DFT results

Q: What does RPBE//rev-vdW-DF2 give for the reaction W(N(CH3)2)2* → W(CH3NCH2)(N(CH3)2)* + H* on W(110)?
A: The activation barrier from the adsorbed reactant is 1.08 eV.

Q: What does ωB97M(2)//PBE0-D3(BJ) give for gaseous FeI3?
A: The energy of the broken-symmetry quartet relative to the sextet is 66.1 kJ/mol.